DFT results

compound	system	method	remark	initial-state O 1s binding-energy shift (relative to its element's mean in the defect-free film) [eV]	initial-state O 1s binding-energy shift (relative to the same atom without the defect) [eV]
low-density amorphous InGaZnO4 (5.53 g/cm³)	O atom (bonded to 2 In, 1 Ga and 1 Zn; 3.91 Å from the defect) at an O vacancy (charge 0; the missing O was bonded to 1 In, 1 Ga and 2 Zn; nearest metals In at 1.9 Å, Zn at 2.0 Å, Zn at 2.2 Å, Ga at 2.3 Å and Zn at 3.6 Å)	DFT (r2SCAN)	not checked against measurements; a learned potential made the glass; with the core hole its sign may differ	0.11	0.52